First-principles data

Imma Zn2SnO4(010) [spinel (110)] on Fm-3m CaSe(100) | r2SCAN+rVV10 | work of separation: 1.11 J/m^2 | shortest distance across the interface: 2.23 angstrom | interfacial dipole energy: 0.47 eV
film of tetragonal Nb3B2 (100) on cubic GaSb (110) | r2SCAN+rVV10 (remark: this method failed a lab check: work of separation) | work of separation: 2.51 J/m^2